DFT results

At the PBEsol on rescaled r2SCAN geometries level, cleavage through a sheet of Ir on Ru sites in the (0001) plane of ruthenium (Ru) (P63/mmc) (Ir coverage 3.95 atoms nm⁻² or 1 per 4 primitive 1×1 cells, no net cell charge, cleavage through a 2.13 Å interlayer gap) (remark: the same calculation in r2SCAN missed its lab check) shows a change in the relaxed work of separation per Ir atom (its segregation energy from the crystal to the new surface, negative if it embrittles) of -0.21 eV and a relative change in the relaxed work of separation (from the pure crystal's) of -2.1 %.